Calculations on In₂HgCu₂SeS₄ [Cm] with PBEsol yield a transverse acoustic velocity v_T in polycrystalline form of 2.008 km/s and a Debye temperature from elastic wave velocities of 238.9 K.
With HSE06+D3, we obtain for CH4 [I-43m] (at 0.5 GPa) (remark: doubtful: the pseudopotential, basis or grid may have caused an error) a theoretical density of 0.626 g cm⁻³.
Calculations on Hf₂YN₃ [P3̄m1] with LDA yield an average volume per atom of 12 Å^3/atom.
With SevenNet-l3i5 (machine-learned potential), we obtain for AlGaPd₂Mg₄ [P6̄m2] a minimum optical phonon frequency ω_min at the Γ point (imaginary modes negative) of 54.71 cm^-1.
With PBEsol, we obtain for silver aluminum disulfide (AgAlS₂) [R3̄m] (-1.2% uniaxial strain parallel to [11̄00]) (remark: without LO-TO splitting) a top zone-centre optical mode of 468 cm^-1.
With TM, we obtain for LaAlIn2O6 [R-3] a m_e* of 0.37 mₑ.
With r2SCAN, we obtain for IrCoGe₂ [Pmc2₁] a formation energy of -0.2 eV/atom.
Calculations on InAg₂Ti [P2/m] with HSE06 yield a calculated electronic band gap of 0.0 eV.
With SOGGA, we obtain for Cd₄S₃Se [Pmm2] (remark: doubtful: the k-mesh, or the interpolation on it, may be too coarse) a static dielectric constant ε_0 of 10.
Calculations on Na2Be2PAs [P-6m2] with PET-OMat-S (machine-learned potential) yield a polycrystalline shear modulus in the Voigt-Reuss-Hill approximation of 35.46 GPa, a polycrystalline Young's modulus (Hill) of 85.36 GPa, an elastic stiffness constant C11 of 159.7 GPa, an elastic stiffness constant C12 of 39.99 GPa, an elastic stiffness constant C13 of 8.00 GPa and an elastic stiffness constant C33 of 60.37 GPa.
With r2SCAN, we obtain for B2 InPd a λ_e-ph of 0.485 and a mean free path l_e of conduction electrons at 300 K of 9.792 nm.
With PET-MAD-S 1.6 (machine-learned potential), we obtain for Mg₂SiSn [I4/mmm] a minimum optical phonon frequency ω_min at the Γ point (imaginary modes negative) of 55.78 cm^-1.
With HISS, we obtain for GaAgPtPd [I4/mmm] (under biaxial strain of +2% in the (001) plane) (remark: without LO-TO splitting) a top zone-centre optical mode of 219 cm^-1.
With GW (G0W0 from r2SCAN), we obtain for AlGa₂PAs₂ [P3m1] (under biaxial strain of +0.75% in the (0001) plane) a calculated smallest direct gap of 2.131 eV.
With PET-OMat-S (machine-learned potential), we obtain for PdLaSb [F4̄3m] a polycrystalline shear modulus in the Voigt-Reuss-Hill approximation of 35.26 GPa, a polycrystalline Young's modulus (Hill) of 91.46 GPa, an elastic stiffness constant C11 of 134.3 GPa, an elastic stiffness constant C12 of 45.49 GPa, an elastic stiffness constant C44 of 30.20 GPa and a ν (Hill average) of 0.297.
With r2SCAN, we obtain for Mg₅SSe₄ [I4/mmm] (under biaxial strain of +0.75% in the (001) plane) (remark: without LO-TO splitting) a top zone-centre optical mode of 331 cm^-1.
With WC, we obtain for NbAu₃Se₃Te [R3m] (remark: doubtful: it includes the strain energy of another functional's geometry) a formation energy of -0.3 eV/atom.
With HSE06, we obtain for Nb₄Hf [C2/m] a DOS near E_F (about ±0.2 eV) of 1.026 states/eV per atom.
Calculations on ZnHg₂CdTe₃S [Cm] with LDA (remark: doubtful: it includes the strain energy of another functional's geometry) yield a formation energy of -0.3 eV/atom.
With r2SCAN+D3(BJ)-ATM, we obtain for Ga₂AgLiS₄ [I4̄] (remark: doubtful) a direction-averaged hole mass m_h (harmonic mean) of 1.786 mₑ.
Calculations on Al₅Hf [Cmmm] (+2% uniaxial strain parallel to [001]) with r2SCAN-L yield an average volume per atom of 17 Å^3/atom.
Calculations on Zn₂MgAs₂ [P3̄m1] with PBEsol (remark: without LO-TO splitting) yield a top zone-centre optical mode of 235 cm^-1.
With SevenNet-l3i5 (machine-learned potential), we obtain for Ge₂STe [Cm] (+1.5% biaxial strain parallel to (100), zero out-of-plane strain) (remark: doubtful: it relaxed to a cell whose proportions differ from the given one's by over 8%; without LO-TO splitting) a top zone-centre optical mode of 210 cm^-1.
With mBEEF, we obtain for AuMgBa₂ [Amm2] an average volume per atom of 39 Å^3/atom.